Calculated properties

LaAsS (Pnma) by r2SCAN → lattice constant a 17.78 Å, lattice constant b 3.973 Å, lattice constant c 4.086 Å, density 5.657 g/cm³, mean distance to the nearest neighbour 2.801 Å, shortest distance between two atoms 2.553 Å
MnCoAl₁₂ (No. 38), neutral manganese-on-aluminum antisite defect (next to 9 Al and 2 Co), simulation box of 42 atoms by optB86b-vdW → density of states within about 0.4 eV of the Fermi level 0.355 states/eV per atom, spin polarisation near the Fermi level -9.27 %, net spin moment of the cell 3.218 μB, largest spin moment on one atom 2.988 μB